Simulation summary

Q: What does r²SCAN give for Al3AsBi3In (space group Cm) (-1.2% biaxial strain parallel to (001))?
A: The a-axis length is 14.52 Å, the unit cell dimension b is 4.386 Å, the lattice constant c is 7.772 Å, the mass density is 6.106 g/cm3, the mean nearest-neighbour distance is 2.630 Å and the minimum first-shell coordination distance d_min of Al is 2.466 Å.

Task: estimate the RPBE result for silver chromium dioxide (space group P2/m).
Answer: magnetic moment per atom 0.00 μB per atom